First-principles data

At the LAK on r2SCAN geometries level, an O atom (bonded to 2 Ga and 1 Zn at 1.84 to 1.99 Å) in amorphous In-Ga-Zn-O (In:Ga:Zn = 2:3:1) (defect-free, quenched sample 7) (remark: such values missed their lab check; a learned potential made the glass) shows a ¹⁷O quadrupolar coupling constant C_Q of 3.76 MHz.